Simulation summary

r²SCAN gives VCrNiPt (space group Pmmm) an interband imaginary permittivity ε″ at 0.5 eV of 46, an interband imaginary permittivity ε″ at 0.75 eV of 40, an interband imaginary permittivity ε″ at 1 eV of 43, an interband imaginary permittivity ε″ at 1.25 eV of 38, an interband imaginary permittivity ε″ at 1.5 eV of 31 and an interband imaginary permittivity ε″ at 2 eV of 35.

r²SCAN gives CeCu5Au (space group Pnma) a largest sphere-integrated spin magnetisation of 0.87 μB and a stabilization energy of the best altermagnetic state over the best competing magnetic state of -61 meV per magnetic atom.

r2SCAN+U predicts that MgFeF₄ (space group Cmmm) has an elastic constant C11 of 219 GPa, an elastic constant C12 of 27.0 GPa, an elastic constant C13 of 66.7 GPa, an elastic constant C22 of 201 GPa, an elastic constant C23 of 97.4 GPa and an elastic constant C33 of 176 GPa.

r²SCAN gives Fe₂NiIr₅ (space group I4/mmm) an electronic DOS at the Fermi energy of 0.80 per eV per atom.